Simulation summary

When Ga0.6Al0.4As (alloy, F-43m) is measured, the band gap is 1.92 eV (film, 296 K, band-edge photoluminescence peak energy, composition by AES).
Task: estimate the PBE0@PBE result for the (100) surface of ordered Ga0.6Al0.4As in Imm2, orthorhombic (d_slab = 6.1 Å).
Answer: calculated band gap 1.55 eV

Task: estimate the r2SCAN result for Sn substituting for Sb (site 1 of 2) in GaAl4As3Sb2 in Cm (1 in 6) (remark: doubtful: the moment doesn't fit the electron count, so bands are partly filled on this k-mesh).
Answer: net spin moment of the cell 0.566 μB and largest spin moment on one atom 0.079 μB

Task: estimate the vdW-DF2 result for WGeSi in Cmmm, orthorhombic (remark: doubtful: it includes the strain energy of another functional's geometry).
Answer: energy of formation 0.39 eV/atom

Q: What does optB88-vdW give for a free-standing 2D crystal of 3R-NbS2 (2 ML)?
A: The density of states within about 0.2 eV of the Fermi level is 0.873 states/eV per atom.